Task: estimate the transition-state theory on ωB97M-V//r2SCAN+rVV10 result for H2 adsorbed on amorphous Si3N4 with 4.3 NH2 and 4.3 NH per nm², carrying the product of N-H* + Ru(C6H6)(chd) → N-Ru(C6H6)(chd·H)* (1.16 nm² cell) (remark: not checked against measurements; one patch of a glass that a learned potential made; the precursor's own reaction is doubtful; the slab has a lower form).
Answer: k$_B$ T² d ln k$_{des}$/dT for molecular desorption at 250 °C 0.04 eV, decadic logarithm of the molecular desorption rate constant in s⁻¹ at 150 °C 12.5, decadic logarithm of the molecular desorption rate constant in s⁻¹ at 250 °C 12.6, decadic logarithm of the molecular desorption rate constant in s⁻¹ at 350 °C 12.7 and decadic logarithm of the molecular desorption rate constant in s⁻¹ at 450 °C 12.7

Q: What does B3LYP-D4/C-PCM give for the first transition state in the aqueous cleavage of the Si-N bond of Si(OPO(OH)2)(OH)2-NHSiH3 (a cluster model of nitride in phosphoric acid) by HF with H3O⁺ (3 further explicit waters, etchant at 1 mol/L, its parts already together, associative path; at this point: Si-F forms and H transfer)?
A: The r(Si–N_leaving) is 1.842 Å, the magnitude of the unstable-mode frequency is 178 cm⁻¹, the Si···F distance for the bond being formed is 2.383 Å and the angle of the bond being formed to the leaving-group bond is 175 °.

Task: estimate the LDA on r2SCAN+rVV10 geometries result for a freestanding (011)-oriented Hf$_{0.5}$Zr$_{0.5}$O$_2$ thin film 4 cation layers thick, cut from the ferroelectric orthorhombic Pca2_1 phase (polar axis c, Hf and Zr in alternate planes, 1×2 cell, with 1 × (O²⁻ added on the positive face and O²⁻ taken off on the negative face) per 75 Å² cell, faces named by its polarization as cut) (remark: not checked against measurements; the film left that phase as it relaxed, and what it became depends on the search).
Answer: surface excess energy per unit area relative to the parent crystal, averaged over both sides 1.589 J/m², relative energy ΔE referenced to monoclinic P21/c bulk 972.6 meV per cation, energy change relative to the bare film per pair of surface charges added (negative = favorable) -3.098 eV and vacuum level on the side the polarization points toward minus that on the opposite side 0.67 eV

Q: What does scalar-relativistic Hartree-Fock give for an isolated Fe⁰–Zr⁰ atom pair (lowest electronic state found, relative to the separate atoms) (remark: not checked against measurements)?
A: The E$_{int}$ at R = 1.2 Å is 39.00 eV, the E$_{int}$ at R = 1.3 Å is 25.30 eV, the E$_{int}$ at R = 1.4 Å is 17.12 eV, the E$_{int}$ at R = 1.5 Å is 12.07 eV, the E$_{int}$ at R = 1.6 Å is 8.863 eV and the E$_{int}$ at R = 1.8 Å is 5.093 eV.

Task: estimate the LAK on r2SCAN geometries result for an In atom (bonded to 5 O; to 6 O without the defect; 2.69 Å from the defect) at an O vacancy (charge 0; the missing O was bonded to 3 In and 1 Zn; nearest metals Zn at 1.8 Å, In at 2.0 Å, In at 2.5 Å, In at 2.7 Å and Zn at 2.8 Å) in non-crystalline In-Zn oxide of metal composition In:Zn = 1:1 (remark: such values missed their lab check, which had only other elements; a learned potential made the glass; the sign means little, as η is near 1).
Answer: indium-115 quadrupolar coupling C_Q 213 MHz

Q: What does RPBE + transition-state theory with r2SCAN vibrations give for palladium silicide (P$\bar{6}$2m, No. 189) (stoichiometric crystal) (remark: the same calculation in r2SCAN missed its lab check on diffusion in compounds; the vibrations may not be converged with the k-points; the crystal distorts easily, so it may depend on the cell; may be far off, as the crystal is nearly unstable; a lower path may exist)?
A: The log10[D$_f$.u. (cm² s⁻¹)] for net mass transport, not tracer diffusion, at 100 °C, ∥ c is -25.1, the log10[D$_f$.u. (cm² s⁻¹)] for net mass transport, not tracer diffusion, at 300 °C, ∥ c is -17.7 and the log10[D$_f$.u. (cm² s⁻¹)] for net mass transport, not tracer diffusion, at 400 °C, ∥ c is -15.7.

Task: estimate the DFT (r2SCAN) result for a Fe substitutional on Al in w-aluminum nitride (charge +1, 4 unpaired electrons) (remark: sensitive to a small gap between the defect's levels).
Answer: smallest eigenvalue of the on-site force-constant matrix of Fe 20.6 eV/Å², intermediate principal value of the onsite force-constant tensor Φ$_{ii}$ of the iron atom 20.6 eV/Å² and largest eigenvalue of the on-site force-constant matrix of Fe 20.7 eV/Å²

Task: estimate the HSE06-D3//r2SCAN+rVV10 result for Si$_{0.5}$Ge$_{0.5}$(100)-(2×1) with H-capped dimers (one H per dimer atom) and adsorbed Mo(C$_6$H$_6$)$_2$ (coverage 0.82 per nm², intact) (remark: not checked against measurements; the gap nearly closes, so it's sensitive to the cell and method; one random arrangement of the alloy).
Answer: ΔE$_{ads}$ (negative means binding) -0.73 eV

Q: What does transition-state theory on CCSD(T)//PBE0-D3(BJ) give for the gas-phase reaction Sn(OMe)4 → SnH(OMe)3 + HCHO (remark: not checked against measurements)?
A: The log10 of the high-pressure-limit rate constant in s⁻¹ at 200 °C is -10.9, the log10 of the high-pressure-limit rate constant in s⁻¹ at 300 °C is -6.7 and the log10 of the high-pressure-limit rate constant in s⁻¹ at 400 °C is -3.7.

Task: estimate the DFT-PBEsol result for interstitial N in a stack of amorphous SiO2 between W(110) electrodes with 1.8 more O per nm² (1.3 Å from the electrode's outer plane at interface 1, 8.8×10¹³ per cm²) (remark: one site in one model).
Answer: Bader electrons gained by the electrode from the defect -0.51 and net Bader charge of the N atom -1.67 e

Task: estimate the LAK result for Cl_i in a supercell of a-HfO$_2$ between TiN(001) electrode slabs with an added 5.2 O per nm² (2.3 Å from the electrode's outer plane at interface 1, 8.6×10¹³ per cm²) (remark: one site in one model; the defect moves or rebonds away from this site).
Answer: Bader electrons gained by the electrode from the defect -0.66 and net Bader charge of the Cl atom -0.71 e

Q: What does r2SCAN+rVV10 give for an isolated slab with 6 metal-atom layers built from bulk P42/nmc HfO$_2$ in the (110) orientation (indexed on a 3.6 × 3.6 × 5.2 Å cell, with 1 HCl taken up on each face per 26 Å² cell) (remark: not checked against measurements; the film left that phase as it relaxed, and what it became depends on the search)?
A: The excess stress per surface in the direction of the 5.04 Å cell edge (positive values tensile) is -6.33 N/m, the excess in-plane normal force per unit width per face perpendicular to the 5.04 Å cell edge (positive in tension) is 1.02 N/m and the magnitude of the excess shear force per unit length per face along the 5.04 Å cell edge is 1.98 N/m.

Q: What does DFT (r2SCAN) give for H on As's site in zinc-blende GaAs (F-43m) (neutral, H relaxed off the site, like an interstitial beside a vacancy)?
A: The off-center displacement of H is 1.03 Å.

Q: What does LAK on r2SCAN geometries give for an O atom (of a hydroxyl; neighbours Zn at 2.01 Å (which has 4 O), Ga at 2.09 Å (5 O), In at 2.25 Å (6 O); H at 0.990 Å; 0.99 Å from the defect) at interstitial H (charge -1; as a hydroxyl; nearest metals Zn at 2.4 Å, Ga at 2.4 Å, Ga at 2.5 Å, Ga at 2.6 Å and In at 2.7 Å) in low-density a-InGaZnO$_4$ (ρ = 5.53 g/cm³) (remark: such values missed their lab check; a learned potential made the glass; metals trap two of the electrons, and in HSE06 such forms are almost never as stable as charge +1; includes a lasting rearrangement of the glass)?
A: The ¹⁷O QCC (C_Q) is -4.32 MHz and the η (EFG) is 0.27.

Task: estimate the RPBE ΔSCF on r2SCAN+rVV10 geometries result for a surface Ir atom (bonded to 9 Ir, and to Cl of the adsorbate; 1.2 Å below the adsorbate-free surface's top heavy atom) beside adsorbed atomic Cl on Ir(111)-(2×2)-O (θ = 1/4, fcc sites) (coverage 0.98 per nm²).
Answer: binding energy of the Ir 4f7/2 photoemission line (zero at the Fermi level, calibrated using one measured line) 60.58 eV and XPS chemical shift of Ir 4f7/2 from the substrate component -0.22 eV

Q: What does r2SCAN+rVV10//rev-vdW-DF2 give for MoCp(CO)2(NO) adsorbed on Mo(110) precovered with 9.1 NH per nm² (1.75 nm² cell) (remark: the same calculation in rev-vdW-DF2 missed its lab check on clean surfaces)?
A: The binding energy to the surface (negative if bound) is -5.93 eV.

Task: estimate the DFT (r2SCAN) result for a Zn atom (bonded to 4 O; 2.77 Å from the defect) at interstitial H (charge -1; as a hydroxyl; nearest metals Zn at 2.3 Å, Ga at 2.5 Å, Ga at 2.5 Å, Zn at 2.6 Å and Zn at 2.8 Å) in amorphous indium gallium zinc oxide with an atomic ratio of In:Ga:Zn = 2:1:2 (remark: not checked against measurements; a learned potential made the glass; metals trap two of the electrons, and in HSE06 such forms are almost never as stable as charge +1; without the cell's charged background, about 0.2 eV higher per unit of positive charge; with the core hole its sign may differ).
Answer: initial-state Zn 1s core-level shift (CLS) from the mean Zn binding energy in the defect-free film 0.05 eV and change in the atom's initial-state Zn 1s binding energy on introducing the defect 0.11 eV

Q: What does r2SCAN+SOC give for A15 Nb$_3$Si (r2SCAN structure) (remark: the lattice has imaginary phonons at 295 K in one or more functionals)?
A: The Sharvin conductance per unit area through the (001) plane is 0.729 ×10¹⁵ S/m², the Sharvin conductance per unit area through the (110) plane is 0.783 ×10¹⁵ S/m² and the Sharvin conductance per unit area through the (111) plane is 0.803 ×10¹⁵ S/m².

Task: estimate the DFT (LDA) result for polar orthorhombic (Pca21) ZrO$_2$ with Sc on 6.25% of the cation sites and compensating vacancies on 1.56% of the O sites ((111) film at 0% biaxial strain, one quasi-random Zr30Sc2O63 cell, uniform polarization reversal with oxygen crossing the cation planes, through Pbcm) (remark: the same calculation in r2SCAN+rVV10 missed its lab check; real films switch at far lower fields).
Answer: theoretical intrinsic coercivity from the steepest slope of the polarization-reversal path, forward 16.1 MV/cm and ideal coercive field from the steepest point of the switching energy profile, backward 15.5 MV/cm

Q: What does HISS give for a Si vacancy near the interface of SiO2 on Si(001) under 1.5% biaxial compression (2.1 Å into the Si from interface 1, at a site bonded to 4 Si, Fermi level at the VBM of Si, against Si) (remark: one site in one model; not converged with the cell's size; not checked against measurements)?
A: The formation energy for a defect charge of +2 is 1.97 eV.

Q: What does ωB97M-V//r2SCAN+rVV10 give for benzaldehyde adsorbed on amorphous Si2N2O with 1.7 NH2, 3.4 OH and 3.4 NH per nm² (coverage 0.85 per nm², intact) (remark: not checked against measurements; one small patch, and a learned potential made the glass; the surface is metastable, as it has a lower form)?
A: The ΔE$_{ads}$ (negative means binding) is -0.93 eV.

Q: What does scalar-relativistic Hartree-Fock give for an isolated Be⁰–Sr⁰ atom pair (lowest electronic state found, classical scattering by the repulsive part of the potential, by centre-of-mass energy) (remark: not checked against measurements)?
A: The momentum-transport cross section for collisions at 100 eV is 2.47 Å², the momentum-transport cross section for collisions at 300 eV is 1.23 Å², the momentum-transport cross section for collisions at 1000 eV is 0.519 Å² and the momentum-transport cross section for collisions at 3000 eV is 0.199 Å².

Task: estimate the CCSD(T)//ωB97X-D3(BJ) result for the gas-phase dissociative electron attachment e⁻ + CF3CO → CF3⁻ + CO (parent molecule: trifluoroacetyl radical) (remark: not checked against measurements).
Answer: thermochemical threshold E$_{th}$(0 K) -1.56 eV

Task: estimate the a collision-limit estimate on ωB97M-V//PBE0-D3(BJ) result for the gas-phase reaction InCl3(py) → InCl3 + pyridine (py: pyridine) (remark: not checked against measurements).
Answer: log10(k∞,max/s⁻¹) at 200 °C 2.9, log10(k∞,max/s⁻¹) at 300 °C 5.5 and log10(k∞,max/s⁻¹) at 400 °C 7.4